Crystal & System & Functional & Remark & Result \\
\hline
Sc_Co defect 2.1 Å beneath the Al/Co-terminated (110) surface of CoAl & - & RPBE on rescaled rev-vdW-DF2 geometries & the same calculation in rev-vdW-DF2 missed its lab check on pure metals; run without spin, though it may be magnetic & substitution energy (Sc taken from solid Sc, Co returned to ferromagnetic solid Co) 0.97 eV; segregation energy (from the like site 4.1 Å deep, negative if this site is favored) -1.09 eV \\
Pt_Si defect 5.1 Å beneath the Si/Ti-terminated (0001) surface of Ti$_{5}$Si$_{3}$ & - & RPBE on rescaled rev-vdW-DF2 geometries & the same calculation in rev-vdW-DF2 missed its lab check on pure metals & substitution energy (Pt taken from solid Pt, Si returned to solid Si) 0.42 eV \\
In on W's site in amorphous Ni55W45 & mean over sites & r²SCAN & not checked against measurements; a learned potential made the glass; only 1 site gave a value & substitution energy (against bulk In and bulk W) 0.82 eV \\
TiN(100) with one N at 4.3 Å depth replaced by Sc & off-site relaxation of Sc & rev-vdW-DF2 & this method missed its lab check on pure metals & substitution energy (Sc taken from solid Sc, N returned to gaseous NH3 minus 3/2 H2) 9.83 eV \\
H_Mo in Mo$_{3}$Si(110) (Si-terminated, site depth 2.4 Å) & H sitting off-center within the vacancy, E$_{f}$ of the vacancy included & RPBE on rescaled rev-vdW-DF2 geometries & the same calculation in rev-vdW-DF2 missed its lab check on pure metals & substitution energy (H taken from gaseous ½ H2, Mo returned to solid Mo) 2.01 eV; segregation energy (from the like site 4.1 Å deep, negative if this site is favored) -0.11 eV \\
Hf on Ti's site in amorphous Ti47N33O20 & mean over sites & PBEsol on r2SCAN geometries & not checked against measurements; a learned potential made the glass & substitution energy (against bulk Hf and bulk Ti) 0.24 eV \\
single substitutional Nb impurity in the surface plane of Ir(100) & - & BEEF-vdW on rescaled rev-vdW-DF2 geometries & the same calculation in rev-vdW-DF2 missed its lab check on pure metals; the real surface reconstructs, unlike this one & substitution energy (Nb taken from solid Nb, Ir returned to solid Ir) -1.52 eV; segregation energy (from the like site 3.8 Å deep, negative if this site is favored) 0.21 eV \\
Si_Ni in NiAl(100) (Al-terminated, site depth 1.4 Å) & - & RPBE on rescaled rev-vdW-DF2 geometries & the same calculation in rev-vdW-DF2 missed its lab check on pure metals; the clean slab may be magnetic; metastable, as the impurity lies over 1 eV lower away from the site & substitution energy (Si taken from solid Si, Ni returned to ferromagnetic solid Ni) 1.82 eV \\
Au_W substitutional defect in amorphous Ru$_{46}$W$_{28}$N$_{26}$ & avg. over sites & PBEsol on r2SCAN geometries & not checked against measurements; a learned potential made the glass; only 2 sites gave a value & substitution energy (against bulk Au and bulk W) 2.16 eV \\
single substitutional Nb impurity in the surface plane of Ti(0001) & - & r2SCAN+rVV10 on rescaled rev-vdW-DF2 geometries & the same calculation in rev-vdW-DF2 missed its lab check on pure metals; magnetic, but relaxed without spin & substitution energy (Nb taken from solid Nb, Ti returned to solid Ti) 0.29 eV \\
W-site V in amorphous WSi$_{2}$ & avg. over sites & r²SCAN & not checked against measurements; a learned potential made the glass & substitution energy (against bulk V and bulk W) -0.77 eV \\
Si/Ti-terminated C54-TiSi$_{2}$(131) with one Si atom 2.8 Å below the surface replaced by Br & shortest axis a, longest axis c & RPBE on rescaled rev-vdW-DF2 geometries & the same calculation in rev-vdW-DF2 missed its lab check on pure metals & substitution energy (Br taken from gaseous HBr minus ½ H2, Si returned to solid Si) 2.48 eV; segregation energy (from the like site 4.6 Å deep, negative if this site is favored) 0.08 eV \\
Ir_Si defect 5.0 Å beneath the Si/Ti-terminated (210) surface of TiSi & axes b < c < a & RPBE on rescaled rev-vdW-DF2 geometries & the same calculation in rev-vdW-DF2 missed its lab check on pure metals & substitution energy (Ir taken from solid Ir, Si returned to solid Si) 0.63 eV \\
Pd-site V in amorphous Pd$_{80}$Si$_{20}$ & avg. over sites & r²SCAN & not checked against measurements; a learned potential made the glass & substitution energy (against bulk V and bulk Pd) 0.26 eV \\
Na_W substitutional defect in amorphous Ru$_{46}$W$_{28}$N$_{26}$ & avg. over sites & r²SCAN & not checked against measurements; a learned potential made the glass; only 2 sites gave a value & substitution energy (against bulk Na and bulk W) 1.51 eV \\
Pd in place of one Co atom in the top plane of the ferromagnetic Co(0001) surface & - & BEEF-vdW on rescaled rev-vdW-DF2 geometries & the same calculation in rev-vdW-DF2 missed its lab check on pure metals & substitution energy (Pd taken from solid Pd, Co returned to ferromagnetic solid Co) -0.26 eV; segregation energy (from the like site 4.0 Å deep, negative if this site is favored) -0.68 eV \\